DFT results

polar orthorhombic ZrO2 (space group Pca2_1) with 6.25% of the cations replaced by Nb and 3.12% of the anions replaced by N, zero pressure, one Zr30Nb2O62N2 SQS; r2SCAN+rVV10; average Bader charge per Nb atom: 2.78 e; average Bader charge per Zr atom: 2.68 e; average Bader charge per O atom: -1.34 e; average Bader charge per N atom: -1.57 e
Mg [#139]; DFT-PBEsol (remark: not checked against measurements; the lattice has imaginary phonons at 295 K in one or more functionals); ρ₀λ product along a (constant mean free path approximation): 8.23 ×10⁻¹⁶ Ω m²; ρ₀λ product along c (constant mean free path approximation): 8.70 ×10⁻¹⁶ Ω m²; direction-averaged ρ₀λ product (constant mean free path approximation): 8.38 ×10⁻¹⁶ Ω m²
MgO [Fm-3m], Ga on Mg's site, in its lowest form at each charge; DD-r2SCAN (remark: not checked against measurements); relaxation volume ΔV_rel of the +1 charge state, Fermi energy at the valence band edge: -0.8 Å3; relaxation volume (charge state +1, electron reservoir at the CBM): 9.6 Å3; dΔE_f/dε for (001) in-plane biaxial strain (positive in tension), q = +1, ε_F = 0 at the VBM: 13 meV/%; strain coefficient of the formation energy for uniaxial stress along [110], tension positive, charge state q = +1, E_F = VBM: 6 meV/%
F on O's site in amorphous In-Ga-Zn oxide (In:Ga:Zn = 1:2:1), at an O site originally bonded to Ga at 1.82 Å, Ga at 1.85 Å, Ga at 2.09 Å, Fermi level at the conduction band minimum, against ½F2 and ½O2; DFT (r2SCAN) (remark: a learned potential made the glass; not checked against measurements; one site in one model); charged-state formation energy (q = +1): -0.71 eV
anatase TiO2 [#141], iridium at the titanium position (IrTi); DFT (r2SCAN); shortest Ir–O separation, defect charge -1: 2.00 Å; displacement of Ir from the lattice site in charge state -1: 0.01 Å
reaction Ru(Me-amd)2* + H* → Ru(Me-amd)* + HMe-amd* on Ru/Si-terminated CsCl-type RuSi(110), HMe-amd: N,N'-dimethylacetamidine, Me-amd: N,N'-dimethylacetamidinate; harmonic transition-state theory on RPBE//rev-vdW-DF2 (remark: the barrier may be far too high, as the path may not begin at the reactant's lowest pose; DFT didn't follow the whole path); log₁₀(k_1/s⁻¹), forward step, per site with θ = 1 for each adsorbed reactant, T = 200 °C: -10.7; log₁₀(k_1/s⁻¹), forward step, per site with θ = 1 for each adsorbed reactant, T = 300 °C: -6.7; log₁₀(k_1/s⁻¹), forward step, per site with θ = 1 for each adsorbed reactant, T = 400 °C: -3.9; lg(k_rev/s⁻¹) at 300 °C, site-normalised, unit coverages: -8.3
Si-doped t-HfO2 (P42/nmc) with 3.12% cation substitution and 3.12% of O sites vacant, the vacancies left uncompensated, zero pressure, one Hf31SiO62 SQS; HSE06 on r2SCAN+rVV10 geometries (remark: the same calculation in r2SCAN+rVV10 missed its lab check); energy referenced to the polar Pca21 structure: 30.1 meV per formula unit
clean (110) facet of Mo, reaction Mo(NtBu)2(NMe2)2 → Mo(NtBu)(NMe2)2* + NtBu* (Mo(NtBu)2(NMe2)2 = bis(tert-butylimido)bis(dimethylamido)molybdenum) at a full inhibitor layer of acetylacetone (enol) (bound by Hacac → C5H7O2* + ½ H2; 3.3 per nm²), surface cell area 1.54 nm², p = 10 Pa; transition-state theory on r2SCAN+rVV10 (remark: not checked against measurements; from a constrained structure, not a true saddle; its electronic state is in doubt; the inhibitors move aside, over an unknown barrier; with estimated vibrations); log10 of the forward prefactor in s⁻¹ at 250 °C, with the adsorbed state as the initial state: 9.5; lg(k/s⁻¹) for the reaction starting from the adsorbed state, 250 °C: -54.2
a-In–Ga–Zn–O with cation ratio In:Ga:Zn = 1:4:1, Zn atom (bonded to 4 O; 3.03 Å from the defect) at an O vacancy holding two H (charge +2; as one H on metal and a hydroxyl; the missing O was bonded to 1 In and 2 Ga; nearest metals Ga at 1.6 Å, Ga at 2.0 Å, In at 2.6 Å, Ga at 3.2 Å and Ga at 3.3 Å); LAK on r2SCAN geometries (remark: such values missed their lab check; a learned potential made the glass); ⁶⁷Zn NMR quadrupolar coupling parameter C_Q: 31.4 MHz
electron-impact ion-pair formation from gas-phase Co(CO)2(NO) yielding Co(CO)2⁺ and NO⁻; r2SCAN-D4//ωB97X-D3(BJ) (remark: not checked against measurements); thermochemical onset at 0 K: 9.48 eV
an O vacancy with added N near the interface of amorphous Al2O3 on amorphous In3GaZn2O8, 0.6 Å into the amorphous In3GaZn2O8 from interface 2; TASK (remark: one site in one model; the glass itself may hold the carrier; includes a wider rearrangement of the stack; the same calculation in HSE06 missed its lab check); Fermi level above the amorphous In3GaZn2O8 VBM at which charge states +3 and +1 have equal formation energy: 0.69 eV; Fermi level above the amorphous In3GaZn2O8 VBM at which charge states +3 and 0 have equal formation energy: 0.62 eV
R-type BN bilayer whose stacking order changes from Ab Bc to Ab Ca as one layer slides over the other, biaxial strain of +4%, stacking sequence read from the bottom up, capital letters denote anions; rev-vdW-DF2 (remark: not checked against measurements); lattice constant (fixed at the monolayer value under this strain): 2.609 Å; shift in the vacuum electrostatic potential step, Δ(V_above − V_below): -326.3 mV; half the magnitude of the change in 2D out-of-plane polarization on switching: 1.445 pC/m; single-layer 2D elastic constant C11: 221.4 N/m; single-layer 2D elastic constant C12: 25.2 N/m
polar orthorhombic (Pca21) Hf0.5Zr0.5O2 with La on 6.25% of the cation sites and compensating vacancies on 1.56% of the O sites, (111) film at +2% biaxial strain, one quasi-random Hf15Zr15La2O63 cell, uniform polarization reversal with oxygen crossing the cation planes, through Pbcm; r2SCAN+rVV10; transition-state volume per cation: 34.40 Å3; theoretical band-gap energy (at the transition state): 4.07 eV
an isolated pair of neutral In and Ta atoms, lowest electronic state found, relative to the separate atoms; scalar-relativistic PBE0 (remark: not checked against measurements; lacks spin-orbit coupling, which matters here); two-body interaction energy at 1.1 Å separation: 172.7 eV; two-body interaction energy at 1.2 Å separation: 113.4 eV; two-body interaction energy at 1.3 Å separation: 75.09 eV; two-body interaction energy at 1.4 Å separation: 49.99 eV; two-body interaction energy at 1.5 Å separation: 33.43 eV; two-body interaction energy at 1.6 Å separation: 22.39 eV
amorphous Ga-Zn-O with Ga:Zn = 2:1, O vacancy (charge +1; the missing O was bonded to 2 Ga and 1 Zn; nearest metals Ga at 1.9 Å, Zn at 2.0 Å, Ga at 2.2 Å, Ga at 3.2 Å and Ga at 3.5 Å); hybrid DFT (HSE06) (remark: not checked against measurements; a learned potential made the glass); energy of charge state q minus the mean energy of states q−1 and q+1 (q is never stable when positive): 0.71 eV
Cl atom loss from gaseous CF2ClCF2Cl to form CF2ClCF2, parent molecule: 1,2-dichlorotetrafluoroethane; PBE0-D3(BJ)//ωB97X-D3(BJ) (remark: not checked against measurements); bond strength (BDE, 0 K): 3.46 eV
zinc blende SiGe [#216], platinum at the silicon position (PtSi), ordered compound, not a random alloy, M_tot(q = 0) = 2 μB, M_tot(q = -1) = 1 μB; HISS (remark: the same atoms are lower as another defect; the spin is unsure; a lower electronic state was found; such values missed their lab check); emission FWHM at 0 K for electron capture in charge state 0: 0.10 eV; PL FWHM (0 K, hole capture, initial charge -1): 0.11 eV
hexafluoroacetylacetone (enol) adsorbed on hydroxylated wurtzite ZnO(10-10), with 3.0 terminal OH, 3.0 bridging OH and 3.0 H2O per nm², coverage 0.75 per nm², intact; r2SCAN+rVV10 (remark: at best metastable, as a reacted form is lower in r2SCAN+rVV10); shortest O-H···O hydrogen bond length, from surface H to acceptor O: 2.25 Å
perovskite phase of SrHfO3, P-1 film in (110) orientation, strained 0% along both in-plane directions, a ≤ b in the pseudocubic basis; PBEsol on r2SCAN+rVV10 geometries (remark: not checked against measurements); site-averaged aa component of the Sr Born effective charge tensor: 2.47 e; site-averaged b-axis Born effective charge of strontium: 2.53 e; average dynamical effective charge of strontium in the c direction: 2.53 e; site-averaged aa component of the Hf Born effective charge tensor: 5.72 e; site-averaged b-axis Born effective charge of hafnium: 5.71 e; average dynamical effective charge of hafnium in the c direction: 5.72 e
a-InGaZnO4 with OH coverage of 6.9 nm⁻², C atom (in C3H9Si; bonded to 3 H and Si; one of 3 alike) of reacted SiMe3Cl (split into C3H9Si (on O) and Cl (on In)), areal coverage of 0.86 per square nanometer; HSE06 ΔSCF on r2SCAN+rVV10 geometries (remark: not checked against measurements; one small patch, and a learned potential made the glass; the surface is metastable, as it has a lower form; other products may be lower); C 1s core-level shift with respect to C bound to 3 H and Si in gaseous trimethylchlorosilane: -0.70 eV
clean (110) facet of W, reaction PhCOOH → C7H5O2* + H* (by C-H scission; PhCOOH = benzoic acid), slab cell with a surface area of 1.13 nm²; RPBE//r2SCAN+rVV10 (remark: not checked against measurements); ΔE_rxn (separated reactants → adsorbed products): -1.51 eV
amorphous In-Ga-O with In:Ga = 1:1, Ga atom (bonded to 5 O; 2.51 Å from the defect) at interstitial H (charge -1; as a hydroxyl; nearest metals Ga at 2.5 Å, In at 2.6 Å, In at 2.8 Å, In at 2.9 Å and In at 3.0 Å); DFT (r2SCAN) (remark: such values missed their lab check; a learned potential made the glass; metals trap two of the electrons, and in HSE06 such forms are almost never as stable as charge +1; includes a lasting rearrangement of the glass); ⁷¹Ga C_Q: -16.1 MHz; quadrupolar asymmetry parameter η_Q: 0.44
CuAu-I ordered InGaAs2 [P-4m2], vacancy of In, net spin 2 μB at charge -1 and 1 μB at charge -2; HSE06 + one-dimensional multiphonon theory (remark: other routes probably dominate; such values missed their lab check badly, and real capture can be far faster); σ_n (direct multiphonon, 300 K, q = -1): 2.4e-22 cm²; σ_n (direct multiphonon, 150 K, q = -1): 3e-22 cm²; σ_n (direct multiphonon, 450 K, q = -1): 2e-22 cm²; electron capture coefficient C_n at 300 K by direct multiphonon capture, initial charge state -1: 1.4e-14 cm³/s; activation energy of the electron capture cross-section near 300 K, charge state -1: -0.01 eV
AlH2* → AlH* + H* on the Al-terminated RuAl(100) surface; harmonic transition-state theory on rev-vdW-DF2 (remark: this method missed its lab check on barriers); log10 of the rate constant of the forward reaction in s⁻¹ at 200 °C: 4.4; log10 of the rate constant of the forward reaction in s⁻¹ at 300 °C: 5.9; log10 of the rate constant of the forward reaction in s⁻¹ at 400 °C: 7.0; lg(k_rev/s⁻¹) at 300 °C, site-normalised, unit coverages: 9.8